Simulation summary

- Rb2GeF6 (P-3m1, #164): DFT-r2SCAN per-axis rms displacement of Rb atoms from equilibrium at 0 K 0.052 angstrom, per-axis rms displacement of Ge atoms from equilibrium at 0 K 0.041 angstrom, per-axis rms displacement of F atoms from equilibrium at 0 K 0.068 angstrom
- RuSi (C2/m, #12): DFT-r2SCAN Ru-projected ⟨ω_ph⟩ 188 cm⁻¹, Si-projected ⟨ω_ph⟩ 301 cm⁻¹
- ZnCa2P2 (Cmc21, #36): DFT-r2SCAN P_sp 13.4 μC/cm2, upper limit of the energy barrier to polarisation reversal 68.5 meV/atom, polar double-well depth (upper bound) 68.5 meV/atom, ideal polarisation reversal field (upper limit) 54.4 MV/cm, nonpolar reference energy per atom above the polar state 68.5 meV/atom
- Ga2Nb3 (P4/mbm, #127): DFT-r2SCAN EPC constant λ 0.22, proportion of the total e-ph coupling strength λ carried by the three lowest-lying branches 19 %, superconducting critical temperature T_c 0.00 K, anisotropic T_c 0.00 K, γ (with electron-phonon mass enhancement) 5.4 mJ/(K² mol of formula units), spin-summed density of states at the Fermi energy 0.37 per eV per atom
- TaSr2Li3N4 (Pnnm, #58): DFT-r2SCAN per-axis rms displacement of Li atoms from equilibrium at 298 K 0.112 angstrom, per-axis rms displacement of Sr atoms from equilibrium at 298 K 0.093 angstrom, per-axis rms displacement of Ta atoms from equilibrium at 298 K 0.060 angstrom, per-axis rms displacement of N atoms from equilibrium at 298 K 0.089 angstrom
- CuSbS3 (R-3, #148): r2SCAN+rVV10 mean vibrational frequency 211 cm⁻¹, Θ_D from the first moment of the phonon DOS 405 K, widest gap in the phonon density of states 58 cm⁻¹, E_ZPE 39.3 meV/atom, mass-specific isochoric heat capacity at 298 K 0.401 J/g·K
- Be2Rb2Si2O7 (Pnn2, #34), holes in the valence band: r2SCAN + spin-orbit coupling maximum S²σ/τ at 300 K 6.7 ×10¹⁰ W/(m K² s), maximum S²σ/τ at 600 K 12 ×10¹⁰ W/(m K² s), maximum S²σ/τ at 900 K 14 ×10¹⁰ W/(m K² s)
- CrCoF6 (P-1, #2): r2SCAN+U root-mean-square displacement of fluorine atoms along a at 298 K 0.100 angstrom, F rms displacement from equilibrium along b, ⟨u_b²⟩^(1/2), at 298 K 0.099 angstrom, rms displacement of F along c at 298 K 0.102 angstrom